Calculations on CH₃OH* dissociating to CH₃O* + H* on Ru(10-15) at 1.2 chd/nm² (1.69 nm² cell, chd: 1,3-cyclohexadiene) with rev-vdW-DF2 (remark: not checked against measurements) yield a Δ_rE for separately adsorbed species of -0.90 eV.
Calculations on a bilayer of PtSSe (Se-Pt-S from the bottom) on H-MoTe2 in AbA AcB stacking (stacking order: bottom → top, anions: uppercase, in-plane lattices: strained to match) with rev-vdW-DF2 (remark: not checked against measurements) yield a potential step ΔV (upper minus lower vacuum) of -803.2 mV.
Calculations on Ge on Al's site next to interstitial H in wurtzite AlN in P63mc (charge -1, spin 1/2, about Cs symmetry, nucleus: Ge with 1 H at 1.66 Å and 3 N at 2.01 to 2.10 Å, part of the defect and with the most spin) with DD-PBE0 on HSE06 geometries (remark: this charge is never the stable one) yield a C_Q(⁷³Ge) of 29.8 MHz and a spin density integrated over the atom's Voronoi cell of 0.297 electrons.
With LAK on r2SCAN geometries, we obtain for an O atom (bonded to 3 In and 1 Zn; 2.88 Å from the defect) at an O vacancy holding one H (charge +1; as H on metal; the missing O was bonded to 3 In and 1 Zn; nearest metals In at 2.2 Å, In at 2.3 Å, Zn at 2.7 Å, In at 2.7 Å and Zn at 3.6 Å) in amorphous In-Ga-Zn-O (In:Ga:Zn = 10:1:1) (remark: such values missed their lab check; a learned potential made the glass) a ¹⁷O quadrupole coupling C_Q (eQV_zz/h) of 2.79 MHz.
Calculations on Ga on Al's site next to Hf on Al's site in theta-Al2O3 in C2/m (charge 0, spin 1/2, on the Al site with 4 O at a mean 1.77 Å and the Al site with 6 O at a mean 1.93 Å, about C1 symmetry, nucleus: Hf with 6 O at 2.02 to 2.25 Å, part of the defect and with the most spin) with PBEsol on HSE06 geometries (remark: this charge is never the stable one) yield a spin density integrated over the atom's Voronoi cell of 0.280 electrons.
Calculations on a surface Hf atom (bonded to 6 O, and to F of the adsorbate; 3.3 Å below the adsorbate-free surface's top heavy atom; one of 2 alike) beside intact adsorbed TaF5 on amorphous HfO₂ with 6.7 OH groups/nm² (at a coverage of 0.84/nm²) with r2SCAN on r2SCAN+rVV10 geometries (remark: one small patch, and a learned potential made the glass) yield a ground-state q_Bader(Hf) of 2.64 e and a final-state partial charge on Hf from Bader analysis, including the charge of the core hole of 2.80 e.
Calculations on the etch step CH3F(g) → CH3 (on 1 Si) + F (on 1 Si) (CH3F breaking its C-F bond) on bare silicon (111) surface, 2×2 adatom–rest-atom reconstruction (surface unit cell of 1.54 nm²) with transition-state theory on HSE06-D3(BJ)//r2SCAN+rVV10 (remark: not checked against measurements) yield a log10 of the rate per empty site in s⁻¹ for gas-phase reactant at 1 Torr crossing the barrier at 25 °C of -5.4, a log10 of the rate per empty site in s⁻¹ for gas-phase reactant at 1 Torr crossing the barrier at 250 °C of -2.3, a log10 of the rate per empty site in s⁻¹ for gas-phase reactant at 1 Torr crossing the barrier at 600 °C of -0.4, a base-10 logarithm of the forward rate constant in s⁻¹ at 25 °C, with the adsorbed state as the initial state of 0.2, a base-10 logarithm of the forward rate constant in s⁻¹ at 250 °C, with the adsorbed state as the initial state of 4.7 and a base-10 logarithm of the forward rate constant in s⁻¹ at 600 °C, with the adsorbed state as the initial state of 7.2.
With HISS + one-dimensional multiphonon theory with HSE06 coupling, we obtain for Cu on Si's site in Si2N2O in Cmc21 (net spin 2 μB at charge -1 and 1 μB at charge -2) (remark: other routes probably dominate; depends on where the coupling is taken; such values missed their lab check badly, and real capture can be far faster) a hole capture cross section by direct multiphonon emission at room temperature for the defect in charge state -2 of 2.6e-21 cm².
With optB88-vdW//rev-vdW-DF2, we obtain for SiH(CH₃)₃* decomposition into SiH(CH₃)₂* and CH₃* on the Ir(111) surface carrying 3.1 acac groups per nm² (1.61 nm² cell, acac: acetylacetonate) (remark: the same calculation in rev-vdW-DF2 missed its lab check on clean surfaces' barriers; the layer has a lower arrangement that the search missed; the layer rearranges into a lower form than its reference; the search may have missed a lower arrangement of the layer; the barrier may be too low, as DFT didn't follow the whole path) an E_a from the adsorbed reactant of 2.64 eV and a saddle-point energy with respect to the gaseous reactant of 2.16 eV.
Calculations on an isolated Al adatom on Rh(111) under 3% biaxial tensile strain with DFT (PBEsol) (remark: the same calculation in r2SCAN+rVV10 missed its lab check on metal adatoms) yield an adsorption energy relative to the free atom (negative = bound) of -4.966 eV.
Calculations on the product complex of the gas-phase ligand exchange Pt(MeCp)(CH3)3 + SiH(CH3)3 → PtH(MeCp)(CH3)2 + Si(CH3)4 (singlet) with PBE0-D3(BJ)//ωB97X-D3(BJ) (remark: not checked against measurements) yield an enthalpy at 298 K with respect to the infinitely separated reactants of -76.8 kJ mol⁻¹.
Calculations on boundary diffusion of Bi in fcc Cu along the Σ11 (113)[1-10] symmetric tilt boundary with DFT (PBEsol) (remark: the same calculation in r2SCAN missed its lab check) yield an E_a along [1-10], with any defect formation energy included of 1.35 eV, an E_a along [33-2], with any defect formation energy included of 1.54 eV, a minimum activation energy over directions, referenced to bulk diffusion of -0.21 eV and an E_a,gb(min) − E_a,bulk + ΔE_seg of -0.81 eV.
With RPBE//rev-vdW-DF2, we obtain for adsorbed SiF₂ on Pt(111) (remark: the same calculation in rev-vdW-DF2 missed its lab check on binding energies) a harmonic ΔG_ads at 200 °C, 10 Pa of -1.45 eV, a harmonic ΔG_ads at 300 °C, 10 Pa of -1.19 eV and a harmonic ΔG_ads at 400 °C, 10 Pa of -0.94 eV.
Calculations on a recoiling O atom in InGaZnO4 (layered, Ga/Zn-ordered structure, axes b < a < c, bonded to 3 In and 1 Zn, 182-atom cell at 0 K, kicked about 3° off [010], 43° from pointing at a bonded neighbour, on a line that passes 0.2 Å from the O atom 3.3 Å ahead) with r2SCAN molecular dynamics (remark: this method missed its lab check in oxides; may be off, as a trajectory didn't conserve energy well; may depend on the k-points and the cell's size; from the kinematics of one head-on collision with a free atom) yield a minimum incident Xe ion energy to transfer the threshold displacement energy (any surviving defect) of 35.4 eV and a threshold electron energy for any lasting knock-on damage of 91.7 keV.
With RPBE on r2SCAN+rVV10 geometries, we obtain for a CoAl(110)/Pca2_1-HfO₂(001)/CoAl(110) heterostructure under short-circuit boundary conditions (thickness 8 cation planes, CsCl-structured CoAl strained in plane to the ferroelectric, atomically sharp interfaces, monodomain, polarization with respect to the cubic fluorite phase) (remark: the same calculation in HSE06 missed its lab check; the electrode is strained by up to 7.3%) a p-type Schottky barrier with polarisation pointing towards the interface of 1.93 eV.
With DD-PBE0 on HSE06 geometries, we obtain for a Taᵢ center in zinc-blende GaAs in No. 216 (charge +1, spin 1, about C3v symmetry, nucleus: Ta with 4 Ga at 2.52 to 2.70 Å and 6 As at 2.83 to 2.89 Å, part of the defect and with the most spin) (remark: transition-metal guests' couplings missed their lab check; the orbital term is left out, and may be large; the isotropic part lacks core polarization) an anisotropic hf constant b(¹⁸¹Ta) (defined by A∥ = a + 2b) of -18.0 MHz.
With r2SCAN+rVV10, we obtain for a C atom (in C11H20O2; bonded to H and 2 C) of reacted 2,2,6,6-tetramethyl-3,5-heptanedione (enol) (inserted into a surface Si-N bond) on Si₃N₄ (amorphous, 4.3 NH₂ + 4.3 NH per nm²) (at a coverage of 0.43/nm²) (remark: one small patch, and a learned potential made the glass; the surface is metastable, as it has a lower form; other products may be lower) a C-H bond distance of 1.08 Å, a shortest C–C bond length of 1.34 Å, a longest C-C bond distance of 1.51 Å and a vertical distance above the highest heavy atom of the adsorbate-free surface of 1.2 Å.
Calculations on the aqueous cleavage of the Ge-Ge bond of Ge(OH)3-GeH3 (a cluster model of germanium) by acid hydrolysis with H3O⁺ (3 further explicit waters, etchant at 1 mol/L, associative path) with r2SCAN-D4/SMD//B3LYP-D4 (remark: this method missed its lab check; in ωB97M-V/SMD it lies below a neighboring minimum, so is no barrier from that side; probably too high, as the hydronium must stay beside the bond) yield a ΔG‡ of TS3 (step with 2 H transfers) with respect to the separated reactants at 25 °C of 169.6 kJ mol⁻¹.
With r2SCAN meta-GGA, we obtain for La diffusion by exchange with a vacancy in orthorhombic RhSi in No. 62 (at a Si lattice site with a paired Si vacancy, cell axes ordered b < a < c) (remark: not checked against measurements; activation energies built on it missed their lab check) an energy barrier for migration parallel to [010] of 2.11 eV, an upper bound on the migration barrier for three-dimensional diffusion of 2.76 eV and a highest saddle-point energy for solute jumps, relative to the most stable solute–vacancy pair of 2.11 eV.
Calculations on a Mg_Ti center in tetragonal Ti₂CN in No. 141 (alloy with ordered site occupancies) with r2SCAN meta-GGA yield a net Bader charge of magnesium of 1.70 e, a Mg magnetic moment of 0 μB, a defect relaxation volume of 1.2 Å^3, a d_min(Mg-N) of 2.16 Å and a d_min(Mg-C) of 2.18 Å.
With r2SCAN with semicore states, we obtain for an In atom (bonded to 5 O at 2.06 to 2.24 Å) (the higher in coupling of 2 such) in amorphous indium gallium oxide with an atomic In:Ga ratio of 2:1 (pristine structure from quench run 4) (remark: such values missed their lab check, which had only other elements; a learned potential made the glass) an indium-115 quadrupolar coupling C_Q of 354 MHz.
Calculations on the gas-phase dissociation SbMe2(OiPr) → SbMe(OiPr) + CH3 with ωB97M-V//ωB97X-D3(BJ) (remark: not checked against measurements) yield a bond cleavage energy at 0 K of 2.51 eV.
With optB88-vdW//rev-vdW-DF2, we obtain for SiHCl₂ on NiSi(111) (Ni/Si termination) precovered by 1,4-diisopropyl-1,4-diazabutadiene at 0.6 per nm² (1.54 nm² cell, iPr-dad: 1,4-diisopropyl-1,4-diazabutadiene) (remark: the same calculation in rev-vdW-DF2 missed its lab check on clean surfaces; the clean surface's cell may differ in width) an adsorption energy penalty vs. the clean surface (positive = weaker binding) of -0.19 eV.
Calculations on a free-standing wire, 0.61 nm across and running along [10-10], of trigonal Ni₂Al₃ in No. 164 (longitudinal transport at 300 K, one 15-atom Al₉Ni₆ unit per period) with RPBE on rescaled r2SCAN geometries (remark: not checked against measurements; very sensitive to the Fermi level) yield a ballistic conductance of 2.17 G₀, an area-specific ballistic conductance G_bal/A of 0.556 ×10¹⁵ S/m², a ballistic conductance per unit area relative to bulk of 0.951 and a σ/σ_bulk in the constant relaxation time approximation with τ = τ_bulk of 0.782.